Calculations on a substitutional Ga impurity at the B site (10-fold site) in Mo5B3 (molybdenum boride) (Fmmm, no. 69) (1 out of 12) with DFT (r2SCAN) yield a unit cell dimension a of 8.390 angstrom, a cell parameter along the b axis of 8.398 angstrom, a lattice parameter c of 10.91 angstrom, a mean dopant–neighbour distance over the 10 closest atoms of 2.612 angstrom and a change in average atomic volume of 2.309 %.
With hybrid DFT (HSE06), we obtain for intermetallic Ni4InSn6 (I-42m, no. 121) an electronic DOS in a window of about ±0.4 eV centered on the Fermi energy of 0.382 states/eV per atom.
With DFT-PBEsol, we obtain for Mn substituting for Rh in KRhSe2 (R3m) (25% Mn) (remark: doubtful: the moment doesn't fit the electron count, so bands are partly filled on this k-mesh) a cell spin magnetic moment of 3.625 Bohr magnetons and a maximum atom-resolved spin moment of 3.576 Bohr magnetons.
Calculations on intermetallic Fe2Pd6Cu(100) surface (Fmmm, no. 69) (slab thickness = 3.9 Å) with hybrid DFT (HSE06) yield an E_vac − E_F of 4.69 eV.